Q: What does r²SCAN give for GeSi₂N₄ (No. 9)?
A: The computed widest gap near the Fermi level is 3.791 eV and the computed gap between filled and empty levels is 3.791 eV.

Q: What does GGA-PBEsol give for a (100) slab of WRuO₄ (No. 113) (4.8 Å thick film)?
A: The electron affinity is 5.0 eV.

Task: estimate the GGA-PBEsol result for a (001) slab of Mg₂AgSn₂ (No. 141) (5.2 Å thick film).
Answer: mean distance to the nearest neighbour 2.803 Å, distance between the film's outermost nuclei 3.161 Å and shortest distance between two atoms 2.785 Å

Task: estimate the GGA-PBEsol result for a (11-20) slab of AgGaSeTe (No. 156) (3.8 Å thick film).
Answer: surface energy -0.1 J/m2

Task: estimate the GGA-PBE result for ordered Sn₀.₂₅Ge₀.₁₂₅Si₀.₆₂₅ (No. 8).
Answer: computed band gap 0.0 eV

Task: estimate the LDA result for a (11-20) slab of ordered Cd₀.₂Zn₀.₈Te (No. 160) (8.7 Å thick film) (remark: doubtful: it includes the strain energy of another functional's geometry).
Answer: surface energy 0.4 J/m2

Task: estimate the PET-OMat-S (machine-learned potential) result for ordered CdS₀.₅Se₀.₅ (No. 129).
Answer: energy of formation -0.5 eV/atom

Task: estimate the RPBE result for a (10-10) slab of TaNb₅N₆ (No. 189) (13.3 Å thick film).
Answer: work function 3.5 eV

Task: estimate the GGA-PBE result for a (100) slab of MgCoO₂ (No. 31) (4.9 Å thick film) (remark: not the ground state).
Answer: surface energy 0.9 J/m2

Task: estimate the PBE+D3 result for a Ge-on-Al substitution in cubic aluminum nitride (No. 216) (substituted fraction x = 1/27) (remark: doubtful).
Answer: net spin moment of the cell 0.405 μB and largest spin moment on one atom 0.011 μB

Q: What does PBE+D3(BJ) give for a nanosheet of ordered Sn₂.₅Ge₂.₅H₂ (chlorine replacing the outermost hydrogen) (remark: doubtful)?
A: The work function is 6.2 eV.

Task: estimate the PBE0@PBE result for a nanosheet of GeI₂ (germanium diiodide) (No. 166) (2-layer).
Answer: electron affinity 3.1 eV

Q: What does GGA-PBEsol give for a (010) slab of Ga₃P₂Sb (No. 44) (12.2 Å thick film)?
A: The electron affinity is 4.1 eV.

Task: estimate the GGA-PBEsol result for YTaGa₂As₂ (No. 22).
Answer: lattice constant a 5.216 Å, lattice constant b 8.944 Å, lattice constant c 9.170 Å, density 8.681 g/cm³, mean distance to the nearest neighbour 2.727 Å and mean distance from Y to its 10 nearest neighbours 2.900 Å

Q: What does PET-OMat-S (machine-learned potential) give for a (100) slab of RuNiGe₂ (No. 4) (9.5 Å thick film)?
A: The surface energy is 1.3 J/m2.

Task: estimate the LDA result for a nanosheet of Bi₂Te₂S (No. 166) (2-layer).
Answer: ionization energy 5.3 eV